We ran r2SCAN+U on orthorhombic CoCs2O4Si (Cmc21, No. 36) and found that its enthalpy of formation is -2.26 eV per atom.
When monoclinic HfMoO4 (P2/c, No. 13) is calculated with r2SCAN0, the enthalpy of formation is -2.91 eV per atom.
We ran r2SCAN+rVV10 on orthorhombic Ca2S4Sn (Pnma, No. 62) and found that its enthalpy of formation is -1.62 eV per atom.
We ran DFT-r2SCAN on tetragonal Al2MnRu (P4/mmm, No. 123) and found that its enthalpy of formation is -0.55 eV per atom.
When orthorhombic Si3Th2 (Imm2, No. 44) is calculated with DFT-r2SCAN, the enthalpy of formation is -0.62 eV per atom.
We ran DFT-r2SCAN on orthorhombic MoO4Ta (Cmmm, No. 65) and found that its enthalpy of formation is -2.52 eV per atom.
We ran r2SCAN+rVV10 on monoclinic Na2S3Sn2 (C2/m, No. 12) and found that its enthalpy of formation is -0.84 eV per atom.
We ran DFT-r2SCAN on Nb3Al2 (P4/mbm) and found that its enthalpy of formation is -0.33 eV per atom.
We ran r2SCAN+U on CrUO4 (Pbcn) and found that its enthalpy of formation is -3.14 eV per atom.
When rhombohedral B6Ni12Tb (R-3m, No. 166) is calculated with DFT-r2SCAN, the enthalpy of formation is -0.40 eV per atom.
When orthorhombic As3Cs2 (Fmmm, No. 69) is calculated with DFT-r2SCAN, the enthalpy of formation is -0.59 eV per atom.
We ran DFT-r2SCAN on Cu11Mn13O32 (C2/m) and found that its enthalpy of formation is -1.57 eV per atom.
We ran DFT-r2SCAN on orthorhombic AlFeHf (Amm2, No. 38) and found that its enthalpy of formation is -0.39 eV per atom.
When orthorhombic CFO2Rb (Pnma, No. 62) is calculated with DFT-r2SCAN, the enthalpy of formation is -1.96 eV per atom.
When rhombohedral F6RhZn (R-3, No. 148) is calculated with DFT-r2SCAN, the enthalpy of formation is -2.05 eV per atom.
We ran DFT-r2SCAN on orthorhombic AsIn4P3 (Amm2, No. 38) and found that its enthalpy of formation is -0.38 eV per atom.
We ran r2SCAN+rVV10 on orthorhombic Ag3RbSe5Sm2 (Cmcm, No. 63) and found that its enthalpy of formation is -1.31 eV per atom.
We ran DFT-r2SCAN on tetragonal In2MgN4Sn (I-42m, No. 121) and found that its enthalpy of formation is -0.28 eV per atom.
When orthorhombic CsCuSe4Y2 (Cmcm, No. 63) is calculated with DFT-r2SCAN, the enthalpy of formation is -1.75 eV per atom.
When LiCl (Fm-3m) is measured, the formation enthalpy is -408 kJ/mol (cubic). We ran DFT-r2SCAN on rock-salt LiCl (Fm-3m) and found that its enthalpy of formation is -2.07 eV per atom.
We ran DFT-r2SCAN on orthorhombic Ca3Fe2O7 (Cmc21, No. 36) and found that its enthalpy of formation is -2.43 eV per atom.
We ran DFT-r2SCAN on cubic Cl6Cs2Tc (Fm-3m, No. 225) and found that its enthalpy of formation is -1.73 eV per atom.
When orthorhombic NbO6V2 (Amm2, No. 38) is calculated with r2SCAN+U, the enthalpy of formation is -2.71 eV per atom.
When trigonal CScTa (P-3m1, No. 164) is calculated with DFT-r2SCAN, the enthalpy of formation is -0.64 eV per atom.